{"compound": "TiFe2In", "space_group": "P4/mmm, no. 123", "method": "DFT-PBEsol", "mean density of states in a window of roughly ±0.2 eV centred on E_F [states/eV per atom]": 1.047, "average band velocity magnitude at E_F [10⁵ m/s]": 1.722, "DOS spin polarization near E_F [%]": -71.91, "shear modulus (VRH average) [GPa]": 89.74, "isotropic Young's modulus in the Voigt–Reuss–Hill (VRH) scheme [GPa]": 229.9, "stiffness matrix element C11 [GPa]": 279.8}
{"compound": "TaPt2S4Te2", "space_group": "C2/m", "system": "+4.5% biaxial strain in the (001) plane", "method": "hybrid DFT (HSE06)", "remark": "doubtful: the run may have ended in a false, metastable or unconverged electronic or spin state", "mean density of states in a window of roughly ±0.2 eV centred on E_F [states/eV per atom]": 0.282}
{"compound": "palladium monotelluride (PdTe)", "space_group": "F-43m, no. 216", "method": "optB88-vdW", "mean density of states in a window of roughly ±0.2 eV centred on E_F [states/eV per atom]": 0.909, "shear modulus (VRH average) [GPa]": 1.47, "isotropic Young's modulus in the Voigt–Reuss–Hill (VRH) scheme [GPa]": 4.38, "energy relative to the P63/mmc phase [meV per atom]": 232.0, "ν_VRH": 0.489, "aggregate compressional wave velocity V_P [km s⁻¹]": 3.149}
{"compound": "W2AlC", "space_group": "P63/mmc, no. 194", "system": "sheared by +1.12% between the [11-20] and [0001] axes", "method": "DFT (r2SCAN)", "mean density of states in a window of roughly ±0.2 eV centred on E_F [states/eV per atom]": 0.601, "strain energy [meV per atom]": 0.730, "shear stress [GPa]": 1.588}
{"compound": "Fe5Co2Pt2Ni", "space_group": "P4mm", "method": "DFT-PBEsol", "mean density of states in a window of roughly ±0.2 eV centred on E_F [states/eV per atom]": 0.839, "DOS spin polarization near E_F [%]": -57.67, "largest local spin magnetic moment μ_spin [μ_B]": 2.864}
{"compound": "uranium nitride bromide (UNBr)", "space_group": "P4/nmm, no. 129", "method": "rVV10", "remark": "doubtful", "mean density of states in a window of roughly ±0.2 eV centred on E_F [states/eV per atom]": 1.185, "DOS spin polarization near E_F [%]": 100}
{"compound": "AsTe", "space_group": "Fm-3m, no. 225", "system": "+1% uniaxial strain parallel to [001]", "method": "PBEsol+SOC", "mean density of states in a window of roughly ±0.2 eV centred on E_F [states/eV per atom]": 0.509, "average band velocity magnitude at E_F [10⁵ m/s]": 15.02, "strain energy [meV per atom]": 1.039, "uniaxial stress σ (positive in tension) [GPa]": 1.331}
{"compound": "4H-Ag", "space_group": "P63/mmc", "system": "+2% uniaxial strain along [11-20], other dimensions held", "method": "DFT (r2SCAN)", "mean density of states in a window of roughly ±0.2 eV centred on E_F [states/eV per atom]": 0.267, "average band velocity magnitude at E_F [10⁵ m/s]": 14.33, "strain energy [meV per atom]": 2.410, "uniaxial stress σ (positive in tension) [GPa]": 2.451}
{"compound": "FePd4Ni4", "space_group": "I4/mmm, no. 139", "system": "(110) in-plane biaxial strain of -3%", "method": "DFT-PBEsol", "mean density of states in a window of roughly ±0.2 eV centred on E_F [states/eV per atom]": 1.044, "DOS spin polarization near E_F [%]": -65.33, "largest local spin magnetic moment μ_spin [μ_B]": 3.047, "strain energy [meV per atom]": 19.36, "average in-plane normal stress (+ tensile, − compressive) [GPa]": -8.686}
{"compound": "Mo2SnSe6", "space_group": "Cm, no. 8", "method": "DFT (LDA)", "mean density of states in a window of roughly ±0.2 eV centred on E_F [states/eV per atom]": 0.330}
{"compound": "In3S4", "space_group": "Cmmm", "system": "on the lattice of Sc3S4", "method": "LDA+SOC", "mean density of states in a window of roughly ±0.2 eV centred on E_F [states/eV per atom]": 0.128}
{"compound": "SnV2S5Te", "space_group": "P3m1", "method": "MS2", "mean density of states in a window of roughly ±0.2 eV centred on E_F [states/eV per atom]": 0.124, "DOS spin polarization near E_F [%]": 70.67, "largest local spin magnetic moment μ_spin [μ_B]": 1.200}
{"compound": "Zr2Fe2Cu", "space_group": "C2/c, no. 15", "method": "DFT (r2SCAN)", "mean density of states in a window of roughly ±0.2 eV centred on E_F [states/eV per atom]": 0.953}
{"compound": "Ti2WCu6", "space_group": "P6/mmm, no. 191", "system": "under an applied pressure of 4.5 GPa", "method": "revTPSS", "mean density of states in a window of roughly ±0.2 eV centred on E_F [states/eV per atom]": 0.356}
{"compound": "Nb5Cd2", "space_group": "I4/mmm, no. 139", "method": "DFT (r2SCAN)", "mean density of states in a window of roughly ±0.2 eV centred on E_F [states/eV per atom]": 0.804}
{"compound": "TaSnS3Se", "space_group": "Pm, no. 6", "method": "r2SCAN+rVV10", "mean density of states in a window of roughly ±0.2 eV centred on E_F [states/eV per atom]": 0.392}